Computed values

PbFe2Ba3O9 [No. 164]
functional: PBEsol+SOC
electronic density of states near the Fermi level (within about 0.4 eV): 0.262 states/eV per atom
maximum local spin moment: 3.086 μB
magnitude of the largest atomic orbital magnetic moment: 0.017 μB

PtRhWV [No. 47], copper atom occupying a platinum lattice site (Cu_Pt), substitution level 1/8
functional: MS-PBEl
electronic density of states near the Fermi level (within about 0.4 eV): 0.621 states/eV per atom

Hf3Zr2N4 [C2/m], C substituting for N (next to 5 Hf and 1 Zr), 12.5% C
functional: HSE
electronic density of states near the Fermi level (within about 0.4 eV): 0.319 states/eV per atom

Cu2GeTe3 [No. 1], neutral tellurium-on-germanium antisite (Te_Ge) (site 3 of 4), calculated in a cell of 24 atoms
functional: HSE
electronic density of states near the Fermi level (within about 0.4 eV): 0.295 states/eV per atom

RhIrMnTa [No. 119]
functional: OFR2
electronic density of states near the Fermi level (within about 0.4 eV): 0.785 states/eV per atom
maximum local spin moment: 3.001 μB

HfMoSi [P31m], W substituting for Mo, 1 in 9
functional: vdW-DF
electronic density of states near the Fermi level (within about 0.4 eV): 0.863 states/eV per atom

Al7Zn4Y3 [No. 12]
functional: BEEF-vdW
electronic density of states near the Fermi level (within about 0.4 eV): 0.369 states/eV per atom

Zn9PdRh2 [No. 123], neutral zinc-site vacancy (V_Zn) (site 4 of 4), calculated in a cell of 48 atoms
functional: r2SCAN+D3(BJ)-ATM
electronic density of states near the Fermi level (within about 0.4 eV): 0.379 states/eV per atom